Simulation summary

Q: What does r2SCAN+rVV10 give for the reaction C6H6N* + NH3 → aniline + NH2* at a full inhibitor layer of aniline (bound by aniline → C6H6N* + ½ H2; 2.0 per nm²) on bare W(110) (1.48 nm² cell) (remark: the reference surface relaxed to a lower form)?
A: The d_TS(H–N) of the bond formed in the reaction is 1.22 Å, the d_TS(N–H) of the bond cleaved in the reaction is 1.32 Å, the shorter of the two scissile nitrogen–tungsten bond distances at the transition state is 2.20 Å, the nitrogen–tungsten distance in the transition state for the longer of the two such bonds broken in the reaction is 3.45 Å, the C-W interatomic distance at the TS geometry (min. of 11 bonds broken in the reaction) is 2.18 Å and the longest carbon–tungsten distance in the transition state among the 11 such bonds broken in the reaction is 3.45 Å.

Task: estimate the r2SCAN+rVV10 result for the reaction O-H* + O-Hf(NMe2)3* → (O)2Hf(NMe2)2* + HNMe2 (later ligand exchange; following O-H* + Hf(NMe2)4 → O-Hf(NMe2)3* + HNMe2; the grafted Hf is bonded to one O and one OH of the surface) on amorphous Ta2O5 with 4.7 OH groups per square nanometer (surface supercell of 1.27 nm²) (remark: one patch of a glass that a learned potential made).
Answer: d(H–N) at the TS (bond formed) 1.48 Å, d(Hf–O) at the TS (bond formed) 2.16 Å, TS bond length of the O–H bond that is cleaved 1.13 Å, TS bond length of the Hf–N bond that is cleaved 2.11 Å and lower bound on the imaginary vibrational wavenumber of the transition state 480 cm^-1

Task: estimate the r2SCAN+rVV10 result for the reaction O-H* + ZrCp(NMe2)3 → O-Zr(C5H5)(NMe2)2* + HNMe2 (first ligand exchange) on amorphous HfO2 with 6.7 OH per nm² (1.19 nm² cell) (remark: one patch of a glass that a learned potential made).
Answer: d(H–N) at the TS (bond formed) 1.32 Å, d(Zr–O) at the TS (bond formed) 2.09 Å, TS bond length of the O–H bond that is cleaved 1.18 Å, TS bond length of the Zr–N bond that is cleaved 2.30 Å and lower bound on the imaginary vibrational wavenumber of the transition state 774 cm^-1

Q: What does r2SCAN+rVV10 give for the reaction C6H4N3* + H2O → benzotriazole + OH* at a full inhibitor layer of benzotriazole (bound by benzotriazole → C6H4N3* + ½ H2; 4.7 per nm²) on clean Cu(111) (supercell area of 1.48 nm²)?
A: The d_TS(H–N) of the bond formed in the reaction is 1.20 Å, the d_TS(O–H) of the bond cleaved in the reaction is 1.28 Å, the N-Cu interatomic distance at the TS geometry (min. of 3 bonds broken in the reaction) is 1.95 Å, the longest nitrogen–copper distance in the transition state among the 3 such bonds broken in the reaction is 2.61 Å, the lower bound on the magnitude of the imaginary vibrational frequency at the transition state is 738 cm^-1 and the zero-point energy difference between the transition state and the separated reactants is 0.01 eV.

Task: estimate the r2SCAN+rVV10 result for the reaction C6H6N* + H2O → aniline + OH* at a full inhibitor layer of aniline (bound by aniline → C6H6N* + ½ H2; 1.9 per nm²) on clean Ru(0001) (supercell area of 1.57 nm²).
Answer: d_TS(H–N) of the bond formed in the reaction 1.23 Å, d_TS(O–H) of the bond cleaved in the reaction 1.26 Å, d_TS(N–Ru) of the bond cleaved in the reaction 2.19 Å, C-Ru interatomic distance at the TS geometry (min. of 7 bonds broken in the reaction) 2.15 Å, longest carbon–ruthenium distance in the transition state among the 7 such bonds broken in the reaction 2.62 Å and lower bound on the magnitude of the imaginary vibrational frequency at the transition state 899 cm^-1

Q: What does r2SCAN+rVV10 give for the reaction O-SiMe2(NMe2)* + H2 → O-SiHMe2* + HNMe2 (co-reactant's ligand exchange; following O-H* + SiMe2(NMe2)2 → O-SiMe2(NMe2)* + HNMe2; the grafted Si is bonded to one O of the surface) on α-cristobalite SiO2(101) surface with a single-silanol density of 4.9 nm⁻² (surface supercell of 1.63 nm²)?
A: The d(H–N) at the TS (bond formed) is 1.23 Å, the d(Si–H) at the TS (bond formed) is 1.89 Å, the d(H–H) at the TS (bond cleaved) is 1.11 Å, the TS bond length of the Si–N bond that is cleaved is 1.88 Å and the lower bound on the imaginary vibrational wavenumber of the transition state is 1226 cm^-1.

Q: What does r2SCAN+rVV10 give for the reaction Si-H* + SiH2(NEt2)2 → Si-SiH2(NEt2)* + HNEt2 (ligand exchange on a hydrogen-ended surface) on Si(100) (2×1) surface with two H per dimer, one on each dimer atom (surface supercell of 1.18 nm²) (remark: crowded by its periodic images; the saddle covers only part of the step; the saddle may be that of another motion)?
A: The d(H–N) at the TS (bond formed) is 1.04 Å, the R(Si-Si) in the transition-state geometry, new bond is 3.05 Å, the TS bond length of the Si–H bond that is cleaved is 2.38 Å, the TS bond length of the Si–N bond that is cleaved is 1.91 Å and the lower bound on the imaginary vibrational wavenumber of the transition state is 38 cm^-1.

Q: What does r2SCAN+rVV10 give for the reaction BuNH2 → C4H10N* + H* (by N-H scission, with the H going to the surface's N; BuNH2 = butylamine) on pristine (100) surface of TiN (supercell area of 1.16 nm²)?
A: The d_TS(H–N) of the bond formed in the reaction is 1.18 Å, the d_TS(N–H) of the bond cleaved in the reaction is 1.48 Å and the lower bound on the magnitude of the imaginary vibrational frequency at the transition state is 669 cm^-1.

Task: estimate the r2SCAN+rVV10 result for the reaction O-H* + O-Zr(C5H5)(NMe2)2* → (O)2Zr(C5H5)(NMe2)* + HNMe2 (later ligand exchange; following O-H* + ZrCp(NMe2)3 → O-Zr(C5H5)(NMe2)2* + HNMe2; the grafted Zr is bonded to two O of the surface) on hydroxylated monoclinic ZrO2(-111), with 4.5 bridging OH per nm² (1.33 nm² cell).
Answer: d(H–N) at the TS (bond formed) 1.40 Å, d(Zr–O) at the TS (bond formed) 2.95 Å, TS bond length of the O–H bond that is cleaved 1.19 Å, transition-state interatomic distance of the Zr–N bond broken in the reaction, smaller of two values 2.23 Å, TS bond length of the longer of the two Zr–N bonds that are cleaved 4.46 Å and lower bound on the imaginary vibrational wavenumber of the transition state 970 cm^-1

Task: estimate the r2SCAN+rVV10 result for the reaction O-H* + Mo(NMe2)4 → O-Mo(NMe2)3* + HNMe2 (Mo(NMe2)4 = tetrakis(dimethylamido)molybdenum) on Cu2O(100) model of the Cu native oxide, with 5.6 bridging OH sites per nm² (supercell area of 1.43 nm²).
Answer: d_TS(H–N) of the bond formed in the reaction 1.11 Å, d_TS(Mo–O) of the bond formed in the reaction 2.96 Å, d_TS(O–H) of the bond cleaved in the reaction 1.46 Å, d_TS(Mo–N) of the bond cleaved in the reaction 2.10 Å, lower bound on the magnitude of the imaginary vibrational frequency at the transition state 29 cm^-1 and zero-point energy difference between the transition state and the separated reactants 0.05 eV

Q: What does r2SCAN+rVV10 give for the reaction aniline → NHPh* + H* (dissociative adsorption) on bare Co(0001) (0.84 nm² cell)?
A: The TS bond length of the H–N bond that is cleaved is 1.51 Å and the lower bound on the imaginary vibrational wavenumber of the transition state is 1161 cm^-1.

Task: estimate the r2SCAN+rVV10 result for the reaction Si-H* + SiMe3(NMe2) → Si-SiMe3* + HNMe2 (ligand exchange on a hydrogen-ended surface) on 4H-SiC(0001), with one H on each top Si atom (0.98 nm² cell) (remark: on the hexagonally stacked one of this polytype's two terraces).
Answer: d(H–N) at the TS (bond formed) 1.02 Å, R(Si-Si) in the transition-state geometry, new bond 3.16 Å, TS bond length of the Si–H bond that is cleaved 3.04 Å, TS bond length of the Si–N bond that is cleaved 2.26 Å and lower bound on the imaginary vibrational wavenumber of the transition state 100 cm^-1

Q: What does r2SCAN+rVV10 give for the reaction AcOH → OAc* + H* (by O-H scission, opening one of the surface's Si-N bonds; AcOH = acetic acid) on β-Si3N4(0001) with 6.0 OH/nm² and 6.0 NH/nm² (supercell area of 1.50 nm²) (remark: the slab has a lower form)?
A: The d_TS(H–N) of the bond formed in the reaction is 1.03 Å, the d_TS(O–Si) of the bond formed in the reaction is 2.29 Å, the d_TS(O–H) of the bond cleaved in the reaction is 2.33 Å, the d_TS(N–Si) of the bond cleaved in the reaction is 1.94 Å and the lower bound on the magnitude of the imaginary vibrational frequency at the transition state is 106 cm^-1.

Q: What does r2SCAN+rVV10 give for the reaction O-H* + Ta(NMe2)5 → O-Ta(NMe2)4* + HNMe2 (Ta(NMe2)5 = pentakis(dimethylamido)tantalum) on amorphous Al2O3 surface bearing 7.2 OH groups per nm² (supercell area of 1.11 nm²) (remark: one patch of a glass that a learned potential made; other bonds change too; the slab has a lower form)?
A: The d_TS(H–N) of the bond formed in the reaction is 1.50 Å, the d_TS(Ta–O) of the bond formed in the reaction is 2.15 Å, the d_TS(O–H) of the bond cleaved in the reaction is 1.09 Å, the d_TS(Ta–N) of the bond cleaved in the reaction is 2.25 Å, the lower bound on the magnitude of the imaginary vibrational frequency at the transition state is 422 cm^-1 and the zero-point energy difference between the transition state and the separated reactants is -0.03 eV.

Q: What does r2SCAN+rVV10 give for the reaction CH3* → CH2* + H* (decomposition of an adsorbed fragment; the group's H moves to a surface N atom that is three or more bonds from its site, and its C atom bonds to a surface Ga atom that is two bonds from its site) at two bonded surface atoms (Ga-CH3 and N-H) on otherwise adsorbate-free GaN(11-20) surface (surface supercell of 1.14 nm²) (remark: a structure isn't fully relaxed)?
A: The d(H–N) at the TS (bond formed) is 1.08 Å, the d(C–Ga) at the TS (bond formed) is 3.01 Å, the TS bond length of the C–H bond that is cleaved is 1.85 Å and the lower bound on the imaginary vibrational wavenumber of the transition state is 298 cm^-1.

Q: What does r2SCAN+rVV10 give for the reaction NH2* + aniline → NHPh* + NH3 (surface group's replacement) on (10-10) surface of AlN with one NH2 group on each outermost aluminum atom and one hydrogen atom on each outermost nitrogen atom (simulation cell of area 0.93 nm²)?
A: The TS bond length of the new H-N bond is 1.02 Å, the TS bond length of the new Al-N bond is 2.41 Å, the TS bond length of the scissile N-H bond is 2.23 Å and the TS bond length of the scissile Al-N bond is 2.02 Å.

Q: What does r2SCAN+rVV10 give for the reaction O-H* + SiMe3(NMe2) → O-SiMe3* + HNMe2 (first ligand exchange) on OH-terminated anatase TiO2(001) with 4.7 terminal OH groups per nm² (surface supercell of 1.28 nm²) (remark: the saddle covers only a later part of the step)?
A: The d(H–N) at the TS (bond formed) is 1.02 Å, the d(Si–O) at the TS (bond formed) is 1.95 Å, the TS bond length of the O–H bond that is cleaved is 2.74 Å, the TS bond length of the Si–N bond that is cleaved is 2.10 Å and the lower bound on the imaginary vibrational wavenumber of the transition state is 84 cm^-1.

Task: estimate the r2SCAN+rVV10 result for the reaction O-H* + Zr(NMe2)4 → O-Zr(NMe2)3* + HNMe2 (first ligand exchange) on hydroxylated (0001) surface of wurtzite-type ZnO, bearing 5.6 bridging OH groups per square nanometre (surface supercell of 1.08 nm²) (remark: other bonds change too; the polar slab has an unscreened field).
Answer: d(H–N) at the TS (bond formed) 1.39 Å, d(Zr–O) at the TS (bond formed) 2.10 Å, TS bond length of the O–H bond that is cleaved 1.15 Å, TS bond length of the Zr–N bond that is cleaved 2.35 Å and lower bound on the imaginary vibrational wavenumber of the transition state 828 cm^-1

Task: estimate the r2SCAN+rVV10 result for the reaction O-H* + SiMe2(NMe2)2 → O-SiMe2(NMe2)* + HNMe2 (SiMe2(NMe2)2 = bis(dimethylamino)dimethylsilane) on non-crystalline RuO2 skin on Ru(0001) carrying 3.8 OH groups per nm² (native oxide of ruthenium, modelled) (supercell area of 1.57 nm²) (remark: its electronic state is in doubt; one patch of a glass that a learned potential made).
Answer: d_TS(H–N) of the bond formed in the reaction 1.03 Å, d_TS(Si–O) of the bond formed in the reaction 2.25 Å, d_TS(O–H) of the bond cleaved in the reaction 2.16 Å, d_TS(Si–N) of the bond cleaved in the reaction 1.89 Å and lower bound on the magnitude of the imaginary vibrational frequency at the transition state 43 cm^-1

Task: estimate the r2SCAN+rVV10 result for the reaction N-H* + SiMe3(NMe2) → N-SiMe3* + HNMe2 (SiMe3(NMe2) = (dimethylamino)trimethylsilane) on amorphous Si2N2O slab bearing NH2 (1.7 nm⁻²), OH (3.4 nm⁻²) and NH (3.4 nm⁻²) (supercell area of 1.18 nm²) (remark: one patch of a glass that a learned potential made; the slab has a lower form).
Answer: d_TS(H–N) of the bond formed in the reaction 1.02 Å, d_TS(Si–N) of the bond formed in the reaction 2.28 Å, d_TS(N–H) of the bond cleaved in the reaction 2.09 Å and lower bound on the magnitude of the imaginary vibrational frequency at the transition state 64 cm^-1

Q: What does r2SCAN+rVV10 give for the reaction O-Hf(NEtMe)3* + H2O → O-Hf(NEtMe)2(OH)* + HNEtMe (co-reactant's ligand exchange; following O-H* + Hf(NEtMe)4 → O-Hf(NEtMe)3* + HNEtMe; the grafted Hf is bonded to one O and one OH of the surface) on hydroxylated hexagonal-phase La2O3 (0001) (OH coverage = 10.0 nm⁻²) (surface supercell of 1.20 nm²)?
A: The d(H–N) at the TS (bond formed) is 1.39 Å, the d(Hf–O) at the TS (bond formed) is 2.91 Å, the TS bond length of the O–H bond that is cleaved is 1.15 Å, the TS bond length of the Hf–N bond that is cleaved is 2.24 Å and the lower bound on the imaginary vibrational wavenumber of the transition state is 517 cm^-1.